Calculated properties

Within r²SCAN, the niobium gallium silicide Nb4GaSi in No. 97 (fixed Zr4GaSi cell) is found to have a lowest optical phonon at the zone centre (negative if imaginary) of 87.15 cm⁻¹.

WSnCu6Se4S4 in No. 44 (+0.8% equibiaxial strain in (010)) was studied in PET-OMat-S (machine-learned potential), where its lowest optical phonon at the zone centre (negative if imaginary) equals 47.78 cm⁻¹.

Within GFN1-xTB (tight binding), ordered GaP0.2As0.8 in No. 119 (+1.6% equibiaxial strain in (001), other strain components zero) is found to have a lowest optical phonon at the zone centre (negative if imaginary) of 51.97 cm⁻¹.

Within r2SCAN+D3(BJ)-ATM, the scandium zinc titanium oxide Sc2ZnTiO6 in No. 148 is found to have a lowest optical phonon at the zone centre (negative if imaginary) of 128.6 cm⁻¹, a mean electronic relative permittivity of 4.925, a long-wavelength refractive index (mean over directions) of 2.219 and a birefringence (extraordinary less ordinary index) of 0.031.